First-principles data

AM05 gives a neutral missing carbon atom in YAlCO (P6_3mc) (32-atom cell) (remark: doubtful) a cell spin magnetic moment of 0.123 Bohr magnetons and a max. atomic spin moment ms of 0.019 Bohr magnetons.
LDA gives a neutral Pt-on-Ni antisite (site 3 of 3) in PtNi3O6 (R3) (40-atom cell) (remark: doubtful) a cell spin magnetic moment of 0.216 Bohr magnetons and a max. atomic spin moment ms of 1.201 Bohr magnetons.
r2SCAN predicts that a neutral Mg vacancy (site 1 of 3) in Mg3Cd2Zn2O7 (Cm) (42-atom cell) has a cell spin magnetic moment of 2 Bohr magnetons and a max. atomic spin moment ms of 0.421 Bohr magnetons.
r2SCAN gives substitutional phosphorus on the oxygen site (5-fold site) in orthorhombic perovskite lanthanum vanadite (1 in 24) (remark: not the ground state) a cell spin magnetic moment of 15 Bohr magnetons and a max. atomic spin moment ms of 1.566 Bohr magnetons.
PBEsol predicts that a neutral missing aluminum atom (site 4 of 6) in Al6NP4As (Pm) (48-atom cell) (remark: doubtful) has a cell spin magnetic moment of 0.256 Bohr magnetons and a max. atomic spin moment ms of 0.027 Bohr magnetons.
mBEEF gives substitutional palladium on the magnesium site in magnesium metasilicate ilmenite (1 in 8) a cell spin magnetic moment of 1.999 Bohr magnetons and a max. atomic spin moment ms of 1.374 Bohr magnetons.
PBEsol gives a neutral missing oxygen atom (next to 1 Fe and 3 Ti) in iron dititanate (FeTi2O5) (P-1) (32-atom cell) (remark: doubtful: the moment doesn't fit the electron count, so bands are partly filled on this k-mesh) a cell spin magnetic moment of 0.641 Bohr magnetons and a max. atomic spin moment ms of 3.313 Bohr magnetons.
PBEsol gives a neutral Ca vacancy in CaNi2P2O8 (R-3) (52-atom cell) (remark: doubtful: the moment doesn't fit the electron count, so bands are partly filled on this k-mesh) a cell spin magnetic moment of 2.252 Bohr magnetons and a max. atomic spin moment ms of 1.604 Bohr magnetons.